{"formula": "monoclinic Zr9O2N4", "sg": "C2/m, monoclinic", "xc": "DFT (r2SCAN)", "density [g/cm³]": 6.93, "energy above competing phases [meV/atom]": 64, "cohesive energy [eV/atom]": 6.87, "states at Fermi level [per eV per atom]": 0.41}
{"formula": "triclinic ScWO4", "sg": "P-1, triclinic", "xc": "r²SCAN+U", "density [g/cm³]": 6.97}
{"formula": "Ti4CoN2", "sg": "C2/m", "xc": "r²SCAN+rVV10", "density [g/cm³]": 5.28, "energy above competing phases [meV/atom]": 311, "cohesive energy [eV/atom]": 5.93, "states at Fermi level [per eV per atom]": 0.50}
{"formula": "AgZn3InS5", "sg": "P1", "xc": "DFT (r2SCAN)", "density [g/cm³]": 4.48, "energy above competing phases [meV/atom]": 15, "cohesive energy [eV/atom]": 3.25}
{"formula": "tetragonal Ca2InPN4", "sg": "I-4, tetragonal", "xc": "DFT (r2SCAN)", "density [g/cm³]": 4.27, "energy above competing phases [meV/atom]": 126, "cohesive energy [eV/atom]": 4.53}
{"formula": "rhombohedral GeSb2Se4", "sg": "R-3m, rhombohedral", "xc": "r²SCAN+rVV10", "density [g/cm³]": 5.85, "energy above competing phases [meV/atom]": 30, "cohesive energy [eV/atom]": 3.17}
{"formula": "tetragonal mercuric oxide (HgO)", "sg": "I4/mmm, tetragonal", "xc": "hybrid DFT (HSE06)", "density [g/cm³]": 12.62, "energy above competing phases [meV/atom]": 225, "observed": "HgO (red, orthorhombic, Pnma): density = 11.1 g/cm³ (298 K)"}
{"formula": "Ruddlesden-Popper barium orthoplumbate", "xc": "r²SCAN+rVV10", "density [g/cm³]": 7.37, "energy above competing phases [meV/atom]": -21, "cohesive energy [eV/atom]": 4.97, "observed": "density = 7.34 g/cm³ (tetragonal)"}
{"formula": "monoclinic Zn15RhO16", "sg": "Cm, monoclinic", "xc": "DFT (r2SCAN)", "density [g/cm³]": 5.80, "energy above competing phases [meV/atom]": 70, "cohesive energy [eV/atom]": 3.79}
{"formula": "ScZn8Si7Sb16", "sg": "I-4", "xc": "HSEsol", "density [g/cm³]": 5.16, "energy above competing phases [meV/atom]": 107}
{"formula": "orthorhombic TiGaSi", "sg": "Cmcm, orthorhombic", "xc": "DFT (r2SCAN)", "density [g/cm³]": 5.39, "energy above competing phases [meV/atom]": 25, "cohesive energy [eV/atom]": 4.57, "states at Fermi level [per eV per atom]": 0.50}
{"formula": "triclinic Mn2Fe3Al4", "sg": "P1, triclinic", "xc": "DFT (r2SCAN)", "density [g/cm³]": 5.40, "energy above competing phases [meV/atom]": 43, "cohesive energy [eV/atom]": 4.10, "states at Fermi level [per eV per atom]": 0.57}
{"formula": "triclinic Al15Sn8WO32", "sg": "P1, triclinic", "xc": "DFT (r2SCAN)", "density [g/cm³]": 4.26, "cohesive energy [eV/atom]": 5.75}
{"formula": "monoclinic Sc2Mn2C3", "sg": "C2/m, monoclinic", "xc": "DFT (r2SCAN)", "density [g/cm³]": 4.76, "energy above competing phases [meV/atom]": 41, "cohesive energy [eV/atom]": 5.73, "states at Fermi level [per eV per atom]": 0.34}
{"formula": "tetragonal Mg7PdMo16O32", "sg": "I-42m, tetragonal", "xc": "r²SCAN+U", "density [g/cm³]": 5.65, "energy above competing phases [meV/atom]": 45}
{"formula": "orthorhombic InAsSe3", "sg": "Cmc21, orthorhombic", "xc": "r²SCAN+rVV10", "density [g/cm³]": 5.74, "energy above competing phases [meV/atom]": 4, "cohesive energy [eV/atom]": 3.16}
{"formula": "monoclinic CaTi4N6", "sg": "C2/m, monoclinic", "xc": "DFT (r2SCAN)", "density [g/cm³]": 4.12, "energy above competing phases [meV/atom]": 14, "cohesive energy [eV/atom]": 6.17}
{"formula": "La2NiRh", "sg": "Amm2", "xc": "DFT (r2SCAN)", "density [g/cm³]": 7.86, "energy above competing phases [meV/atom]": 12, "cohesive energy [eV/atom]": 5.02, "states at Fermi level [per eV per atom]": 0.58}
{"formula": "monoclinic Cu2CdGeTeS3", "sg": "Cm, monoclinic", "xc": "DFT (r2SCAN)", "density [g/cm³]": 5.11, "energy above competing phases [meV/atom]": 41, "cohesive energy [eV/atom]": 3.40}
{"formula": "cubic FeNi7", "sg": "Fm-3m, cubic", "xc": "DFT (r2SCAN)", "density [g/cm³]": 9.07, "energy above competing phases [meV/atom]": 17, "cohesive energy [eV/atom]": 4.71, "states at Fermi level [per eV per atom]": 0.85}
{"formula": "La2Zr3O9", "sg": "C2/m", "xc": "r²SCAN+rVV10", "density [g/cm³]": 5.60, "energy above competing phases [meV/atom]": 109, "cohesive energy [eV/atom]": 7.45}
{"formula": "tetragonal CuGa3As2Te2", "sg": "P-4m2, tetragonal", "xc": "r²SCAN+rVV10", "density [g/cm³]": 5.71, "energy above competing phases [meV/atom]": 16, "cohesive energy [eV/atom]": 3.41}
{"formula": "rhombohedral Sc7In8RuF48", "sg": "R-3, rhombohedral", "xc": "DFT (r2SCAN)", "density [g/cm³]": 3.92, "energy above competing phases [meV/atom]": 6, "cohesive energy [eV/atom]": 4.87}
{"formula": "tetragonal Mg6In2N", "sg": "P4/mmm, tetragonal", "xc": "DFT (r2SCAN)", "density [g/cm³]": 3.79, "energy above competing phases [meV/atom]": 37, "cohesive energy [eV/atom]": 2.52, "states at Fermi level [per eV per atom]": 0.29}